According to TASK, C_O with added H near the a-SiO2/a-InGaZnO4 interface (z = 2.2 Å into amorphous InGaZnO4, with z = 0 at interface 2) (remark: one site in one model; shallow levels aren't counted; the passivant doesn't stay bonded at the defect; includes a wider rearrangement of the stack) has a q(EF = E_VBM), a-InGaZnO4 of 7 e and a stable charge state with the Fermi level at the conduction band minimum of a-InGaZnO4 of -1 e. According to HISS, aluminum substituting for gallium near the interface of amorphous Al2O3 on amorphous InGaZnO4 (interface 1, depth 2.2 Å into a-InGaZnO4, 5 oxygen neighbors) (remark: one site in one model; shallow levels aren't counted; includes a wider rearrangement of the stack) has a q(EF = E_VBM), a-InGaZnO4 of 2 e and a stable charge state with the Fermi level at the conduction band minimum of a-InGaZnO4 of 0.00 e. According to TASK, magnesium substituting for gallium near the interface of amorphous HfO2 on amorphous InGaZnO4 (z = 3.1 Å into amorphous InGaZnO4, with z = 0 at interface 1) (remark: one site in one model; shallow levels aren't counted; includes a wider rearrangement of the stack) has a q(EF = E_VBM), a-InGaZnO4 of 1 e and a stable charge state with the Fermi level at the conduction band minimum of a-InGaZnO4 of -1 e.